Q: What does HSE06-D3(BJ)//r2SCAN+rVV10 give for the etch step (*O)SiF3 + PF3(g) → *OPF2 + SiF4(g) (PF3 breaking the last Si-O back bond; once the site has reacted with 1 HF) on low-quartz SiO₂ (0001) surface covered with geminal silanols at 9.7 OH groups per nm² (1.44 nm² cell) (remark: not checked against measurements)?
A: The adsorption energy E_ads before reaction (negative = exothermic) is -0.19 eV, the reaction energy from separated reactants to separated products is 0.37 eV, the reaction energy from separated reactants to separated products at the most favorable site found is 0.08 eV and the energy of the adsorbed products relative to the separated reactants is 0.10 eV.